First-principles data

a-GaZnO (Ga:Zn = 5:1), Ga atom (neighbours O at 1.83, 1.84 and 1.93 Å; H at 1.55 Å; nearest metal Zn at 2.97 Å; 1.55 Å from the defect) at an O vacancy holding one H (charge -1; as H on metal; the missing O was bonded to 3 Ga; nearest metals Ga at 1.6 Å, Ga at 2.1 Å, Ga at 2.2 Å, Zn at 3.2 Å and Ga at 3.6 Å) by DFT-r2SCAN (remark: such values missed their lab check; a learned potential made the glass; metals trap two of the electrons) -> ⁷¹Ga quadrupole coupling constant (C_Q) -21.5 MHz, quadrupolar asymmetry 0.86
amorphous In-Ga-Zn-O (In:Ga:Zn = 1:4:1), Ga atom (bonded to 5 O; 3.94 Å from the defect) at an O vacancy (charge 0; the missing O was bonded to 1 In, 1 Ga and 2 Zn; nearest metals Zn at 1.7 Å, In at 1.7 Å, Zn at 1.8 Å, Ga at 2.4 Å and Ga at 3.6 Å) by DFT-r2SCAN (remark: such values missed their lab check; a learned potential made the glass) -> ⁷¹Ga quadrupole coupling constant (C_Q) 15.9 MHz, quadrupolar asymmetry 0.69
amorphous Ga-Zn oxide (Ga:Zn = 1:1), Ga atom (bonded to 4 O; 3.40 Å from the defect) at an O vacancy with one H 2.2 Å away (charge -1; as H on metal; the missing O was bonded to 1 Ga and 3 Zn; the metals nearest to the vacant site are Ga at 1.5 Å, Zn at 1.7 Å, Zn at 1.8 Å, Zn at 2.0 Å and Ga at 3.3 Å) by DFT-r2SCAN (remark: such values missed their lab check; a learned potential made the glass; metals trap two of the electrons) -> ⁷¹Ga quadrupole coupling constant (C_Q) -18.3 MHz, quadrupolar asymmetry 0.53
Ga2O3 with an amorphous structure, Ga atom (bonded to 4 O; to 5 O without the defect; 3.41 Å from the defect) at interstitial H (charge -1; as H on metal; nearest metals Ga at 1.6 Å, Ga at 1.9 Å, Ga at 2.9 Å, Ga at 3.0 Å and Ga at 3.4 Å) by HSE06 on r2SCAN geometries (remark: such values missed their lab check; a learned potential made the glass; usually not the lowest form at this charge; includes a lasting rearrangement of the glass) -> ⁷¹Ga quadrupole coupling constant (C_Q) 17.5 MHz
a-InGaO (In:Ga = 1:5), Ga atom (bonded to 5 O; 3.26 Å from the defect) at interstitial H (charge -1; as a hydroxyl; nearest metals Ga at 2.5 Å, In at 2.7 Å, Ga at 2.7 Å, Ga at 2.9 Å and Ga at 2.9 Å) by HSE06 on r2SCAN geometries (remark: such values missed their lab check; a learned potential made the glass; metals trap two of the electrons, and in HSE06 such forms are almost never as stable as charge +1) -> ⁷¹Ga quadrupole coupling constant (C_Q) 9.2 MHz
a-GaZnO (Ga:Zn = 2:1), Ga atom (bonded to 5 O; 2.49 Å from the defect) at interstitial H (charge -1; as H on metal; nearest metals Ga at 1.5 Å, Zn at 2.4 Å, Ga at 2.5 Å, Ga at 2.9 Å and Ga at 3.3 Å) by HSE06 on r2SCAN geometries (remark: such values missed their lab check; a learned potential made the glass; usually not the lowest form at this charge) -> ⁷¹Ga quadrupole coupling constant (C_Q) 22.4 MHz
underdense amorphous InGaZnO4 of density 5.24 g/cm³, Ga atom (with a share of the trapped electrons; neighbours O at 1.90, 1.91 and 1.96 Å; nearest metal Zn at 2.47 Å; 1.47 Å from the defect) at an O vacancy holding one H (charge -1; as H on metal; the missing O was bonded to 1 In, 1 Ga and 1 Zn; nearest metals Ga at 1.5 Å, Zn at 1.7 Å, In at 2.3 Å, Zn at 3.0 Å and Zn at 3.3 Å) by HSE06 on r2SCAN geometries (remark: such values missed their lab check; a learned potential made the glass; it may ionize in a larger cell; metals trap two of the electrons, and in HSE06 such forms are almost never as stable as charge +1; the sign means little, as η is near 1) -> ⁷¹Ga quadrupole coupling constant (C_Q) 27.2 MHz, quadrupolar asymmetry 0.98
amorphous In-Ga-Zn-O (In:Ga:Zn = 2:3:1), Ga atom (bonded to 4 O at 1.80 to 1.94 Å), melt-quench model no. 5, without defects by HSE06 on r2SCAN geometries (remark: such values missed their lab check; a learned potential made the glass) -> ⁷¹Ga quadrupole coupling constant (C_Q) 27.2 MHz
a-InGaO (In:Ga = 1:2), Ga atom (bonded to 5 O; 3.36 Å from the defect) at an O vacancy holding one H (charge +1; as H on metal; the missing O was bonded to 1 In and 3 Ga; nearest metals Ga at 1.9 Å, Ga at 1.9 Å, Ga at 2.2 Å, In at 2.3 Å and Ga at 3.4 Å) by HSE06 on r2SCAN geometries (remark: such values missed their lab check; a learned potential made the glass) -> ⁷¹Ga quadrupole coupling constant (C_Q) 14.9 MHz
amorphous In-Ga-Zn oxide (In:Ga:Zn = 1:3:6), Ga atom (bonded to 4 O at 1.82 to 1.88 Å), defect-free, quenched sample 8 by DFT-r2SCAN (remark: such values missed their lab check; a learned potential made the glass) -> ⁷¹Ga quadrupole coupling constant (C_Q) 6.4 MHz, quadrupolar asymmetry 0.81
amorphous In-Ga-Zn-O (In:Ga:Zn = 2:1:1), Ga atom (bonded to 5 O; to 4 O without the defect; 3.22 Å from the defect) at an O vacancy (charge +2; the missing O was bonded to 1 In, 2 Ga and 1 Zn; nearest metals In at 1.9 Å, Ga at 2.2 Å, Zn at 2.2 Å, Ga at 2.3 Å and Zn at 2.9 Å) by LAK on r2SCAN geometries (remark: such values missed their lab check; a learned potential made the glass) -> ⁷¹Ga quadrupole coupling constant (C_Q) -15.4 MHz